## reaction Rh(CH2CHCHCH2)(Cp)* → Rh(cyclo[CCHCHCHCH])(CH2CHCHCH2)* + H* on Rh(211) precovered with 1.7 (Cp) per nm², 1.78 nm² cell
harmonic transition-state theory on rev-vdW-DF2 results
remark: this method missed its lab check on clean surfaces' barriers; the layer rearranges into a higher form than its reference, and a lower one may exist; the search may have missed a lower arrangement of the layer; may be too fast, as any rise to the separated fragments isn't counted
log10 of the rate constant of the forward reaction in s⁻¹ at 200 °C: 9.5
log10 of the rate constant of the forward reaction in s⁻¹ at 300 °C: 10.1
log10 of the rate constant of the forward reaction in s⁻¹ at 400 °C: 10.6
log₁₀ of the reaction probability per gas-surface collision at 300 °C, without blocking by the layer: 0.0

## SiH4* → SiH3* + H* on Ru(0001) precovered with 6.9 Cl/nm², 1.02 nm² cell
harmonic transition-state theory on r²SCAN+rVV10//rev-vdW-DF2 results
remark: the same calculation in rev-vdW-DF2 missed its lab check on clean surfaces' barriers; it may split as it lands
log10 of the rate constant of the forward reaction in s⁻¹ at 200 °C: 11.3
log10 of the rate constant of the forward reaction in s⁻¹ at 300 °C: 11.6
log10 of the rate constant of the forward reaction in s⁻¹ at 400 °C: 11.8

## *O3 → *O2 + *O on Ir(211) predosed with oxygen to 9.1 atoms nm⁻², 1.09 nm² cell
harmonic transition-state theory on r²SCAN+rVV10//rev-vdW-DF2 results
remark: the same calculation in rev-vdW-DF2 missed its lab check on clean surfaces' barriers; the layer rearranges into a higher form than its reference, and a lower one may exist; an adsorbed state may be short-lived; it may split as it lands; the layer has a lower arrangement that the search missed; the search may have missed a lower arrangement of the layer; no saddle, as the path falls straight to the products
log10 of the rate constant of the forward reaction in s⁻¹ at 200 °C: 10.0
log10 of the rate constant of the forward reaction in s⁻¹ at 300 °C: 10.4
log10 of the rate constant of the forward reaction in s⁻¹ at 400 °C: 10.7

## reaction Mo(CH2CHCH2)Cp(CO)2* → Mo(CH2CCH2)Cp(CO)2* + H* on Mo(321) precovered with 6.6 CO per nm², 1.67 nm² cell
harmonic transition-state theory on r²SCAN+rVV10//rev-vdW-DF2 results
remark: the same calculation in rev-vdW-DF2 missed its lab check on clean surfaces' barriers; an adsorbate's ring lies on the surface, and has nearly left its metal; the barrier may be far too high, as the path may not begin at the reactant's lowest pose; may be too fast, as any rise to the separated fragments isn't counted
log10 of the rate constant of the forward reaction in s⁻¹ at 200 °C: 8.6
log10 of the rate constant of the forward reaction in s⁻¹ at 300 °C: 9.4
log10 of the rate constant of the forward reaction in s⁻¹ at 400 °C: 9.9